Computed values

compound, space group, system, theory, remark, result
La2AgIn3, #156, -, DFT (r2SCAN), -, mean density of states in a window of roughly ±0.2 eV centred on E_F 0.162 states/eV per atom
Rb4PtAs2, #166, -, DFT-PBEsol, -, mean density of states in a window of roughly ±0.2 eV centred on E_F 0.907 states/eV per atom; G_H 7.15 GPa; Young's modulus (Voigt–Reuss–Hill average) 18.58 GPa; elastic constant C11 26.60 GPa; elastic constant C12 12.49 GPa; elastic constant C13 7.17 GPa
Mg3Sc4Al, #123, -, DFT-PBEsol, -, mean density of states in a window of roughly ±0.2 eV centred on E_F 0.985 states/eV per atom; G_H 32.67 GPa; Young's modulus (Voigt–Reuss–Hill average) 82.45 GPa; elastic constant C11 76.55 GPa; elastic constant C12 46.44 GPa; elastic constant C13 51.17 GPa
Mg5VRh6, Cmmm, "(010) surface, 19.4 Å film", N12, -, mean density of states in a window of roughly ±0.2 eV centred on E_F 0.463 states/eV per atom
TiRu2Si, -, "thin film exposing the (110) face, about 15 Å thick", DFT-PBEsol, -, mean density of states in a window of roughly ±0.2 eV centred on E_F 0.310 states/eV per atom
half-Heusler ZrNiBi(110) slab, -, 11.0 Å film, r²SCAN+rVV10, -, mean density of states in a window of roughly ±0.2 eV centred on E_F 0.472 states/eV per atom
Hf2PtGa2, #12, -, DFT-PBEsol, -, mean density of states in a window of roughly ±0.2 eV centred on E_F 0.661 states/eV per atom; G_H 59.49 GPa; Young's modulus (Voigt–Reuss–Hill average) 157.6 GPa; ν_VRH 0.325; polycrystalline longitudinal sound velocity 4.185 km/s; shear sound speed (polycrystalline) 2.132 km/s
L12 TaRh3(111) slab, -, 8.9 Å film, r²SCAN+D3(BJ), -, mean density of states in a window of roughly ±0.2 eV centred on E_F 0.959 states/eV per atom
Ca3MgIn4, P4/mmm, "(110) surface, 13.1 Å film", DFT (LDA), doubtful: the cell's symmetry or starting geometry may have kept it from a lower structure, mean density of states in a window of roughly ±0.2 eV centred on E_F 0.446 states/eV per atom
CuAl5, P4/mmm, "(101) surface, 8.2 Å film", DFT (r2SCAN), -, mean density of states in a window of roughly ±0.2 eV centred on E_F 0.337 states/eV per atom
LaZn2GaAl, -, "(100) film, about 10 Å thick ({100} on the underlying tetragonal axes), with Sn for the outermost Al", DFT (r2SCAN), -, mean density of states in a window of roughly ±0.2 eV centred on E_F 0.443 states/eV per atom
Mg3Y3Au2Cu(10-10) slab, #189, 6.5 Å film, WC, -, mean density of states in a window of roughly ±0.2 eV centred on E_F 0.904 states/eV per atom
TiNbVIr, F-43m, -, hybrid DFT (HSE06), -, mean density of states in a window of roughly ±0.2 eV centred on E_F 0.583 states/eV per atom; avg. Fermi velocity v_F 4.907 10⁵ m/s
HfTi4N5, I4/mmm, -, AM05, -, mean density of states in a window of roughly ±0.2 eV centred on E_F 0.413 states/eV per atom
VFePt2, #59, -, DFT-PBEsol, doubtful, mean density of states in a window of roughly ±0.2 eV centred on E_F 0.606 states/eV per atom; degree of spin polarisation around E_F -20.32 %; G_H 120.1 GPa; Young's modulus (Voigt–Reuss–Hill average) 308.8 GPa; largest atomic spin magnetic moment 2.478 μ_B; ν_VRH 0.286
URh2Ge2, P4/nmm, "(100) surface, 6.2 Å film", HSE03, not the ground state, mean density of states in a window of roughly ±0.2 eV centred on E_F 0.445 states/eV per atom; degree of spin polarisation around E_F 9.53 %
ZnAl3, -, "(110) film, about 8 Å thick ({100} on the underlying cubic axes), with Cd for the outermost Al", rev-vdW-DF2, doubtful, mean density of states in a window of roughly ±0.2 eV centred on E_F 0.360 states/eV per atom
Ti5Co7(10-10) slab, #164, 4.1 Å film, DFT-PBEsol, -, mean density of states in a window of roughly ±0.2 eV centred on E_F 1.345 states/eV per atom; degree of spin polarisation around E_F -15.14 %; largest atomic spin magnetic moment 0.854 μ_B
Hf2Ru(110) slab, #123, 6.8 Å film, DFT (LDA), -, mean density of states in a window of roughly ±0.2 eV centred on E_F 0.859 states/eV per atom
Ti4Nb4Rh, I4/mmm, "(110) surface, 13.6 Å film", SG4, -, mean density of states in a window of roughly ±0.2 eV centred on E_F 1.381 states/eV per atom
TiTa2Nb2(110) slab, #12, 8.7 Å film, HISS, -, mean density of states in a window of roughly ±0.2 eV centred on E_F 0.854 states/eV per atom
CaAu4Ag2, #139, -, DFT-PBEsol, -, mean density of states in a window of roughly ±0.2 eV centred on E_F 0.327 states/eV per atom; G_H 26.84 GPa; Young's modulus (Voigt–Reuss–Hill average) 74.58 GPa; elastic constant C11 147.6 GPa; elastic constant C12 99.72 GPa; elastic constant C13 82.26 GPa
Cu2Al(10-10) slab, #164, 3.6 Å film, r²SCAN+D3(BJ)-ATM, -, mean density of states in a window of roughly ±0.2 eV centred on E_F 0.540 states/eV per atom
BaIn, #63, -, DFT-PBEsol, -, mean density of states in a window of roughly ±0.2 eV centred on E_F 0.410 states/eV per atom
SrPdIn4(100) slab, #11, 8.8 Å film, DFT (r2SCAN), -, mean density of states in a window of roughly ±0.2 eV centred on E_F 0.537 states/eV per atom
LiPdH(110) slab, #123, 21.4 Å film, r²SCAN+SOC, -, mean density of states in a window of roughly ±0.2 eV centred on E_F 0.130 states/eV per atom
V2CuGa(010) slab, #11, 9.4 Å film, vdW-DF3-opt1, -, mean density of states in a window of roughly ±0.2 eV centred on E_F 0.772 states/eV per atom
PdAu(100) slab, #51, 9.3 Å film, optB88-vdW, -, mean density of states in a window of roughly ±0.2 eV centred on E_F 0.869 states/eV per atom
Mn2AuC(11-20) slab, #166, 4.3 Å film, HSE03, -, mean density of states in a window of roughly ±0.2 eV centred on E_F 0.240 states/eV per atom; degree of spin polarisation around E_F -21.20 %; largest atomic spin magnetic moment 3.399 μ_B
Ta5RhPt4(101) slab, #123, 5.5 Å film, DFT-PBEsol, -, mean density of states in a window of roughly ±0.2 eV centred on E_F 0.827 states/eV per atom
SrAg2GaGe, I4mm, "(100) surface, 4.5 Å film", hybrid DFT (HSE06), -, mean density of states in a window of roughly ±0.2 eV centred on E_F 0.389 states/eV per atom
Pt3AuZn4(110) slab, #123, 4.0 Å film, DFT-PBEsol, -, mean density of states in a window of roughly ±0.2 eV centred on E_F 0.416 states/eV per atom